harmonic transition-state theory on optB88-vdW//rev-vdW-DF2 gives the reaction Ru(CH2CHCHCH2)(PhEt)* → Ru(cyclo[C(CHCH3)CHCHCHCHCH])(CH2CHCHCH2)* + H* on Ru(0001) precovered with 3.8 NH per nm² (1.59 nm² cell, PhEt: ethylbenzene) (remark: the same calculation in rev-vdW-DF2 missed its lab check on clean surfaces' barriers; a bond is so stretched that an adsorbate may be little more than its pieces; may be too fast, as any rise to the separated fragments isn't counted) a log10 of the forward rate constant in s⁻¹ (200 °C) of 8.2, a log10 of the forward rate constant in s⁻¹ (300 °C) of 8.8 and a log10 of the forward rate constant in s⁻¹ (400 °C) of 9.3.